First-principles data

Formula, Case, Functional, Remark, Result
N2H4* → NH2NH* + H* on Ru(10-15) precovered with 8.9 O/nm², supercell area of 1.35 nm², harmonic transition-state theory on r²SCAN+rVV10//rev-vdW-DF2, "the same calculation in rev-vdW-DF2 missed its lab check on clean surfaces' barriers; the layer rearranges into a higher form than its reference, and a lower one may exist; the search may have missed a lower arrangement of the layer; any barrier to entering the layer is left out", "log10 of the reactive sticking probability at 300 °C, assuming no blocking by the layer 0.0"
"amorphous Si2N2O surface with 1.7 NH2/nm², 3.4 OH/nm² and 3.4 NH/nm²", "etch step (*NH)2(*O)SiF + HCl(g) → (*NH)(*O)SiClF + *NH2 (HCl breaking the Si-N back bond), Si center with initial d(Si–F) = 1.59 Å, d(Si–O) = 1.64 Å and d(Si–N) = 1.69, 1.71 Å, breaking the 1.71 Å bond, cell area 1.18 nm²", transition-state theory on HSE06-D3(BJ)//r²SCAN+rVV10, "r2SCAN+rVV10 missed its lab check on barriers; a higher saddle may lie on the way; a proton is already shared or passed in the adsorbed state; its edge-sharing tetrahedra may be unusually reactive; one patch of a glass that a learned potential made; one site of one small amorphous model; the saddle covers only a later part of the step; the surface is metastable, as it has a lower form", log10(k/s⁻¹) for barrier crossing from the adsorbed state at 25 °C -5.9; log10(k/s⁻¹) for barrier crossing from the adsorbed state at 250 °C 2.1; log10(k/s⁻¹) for barrier crossing from the adsorbed state at 600 °C 6.2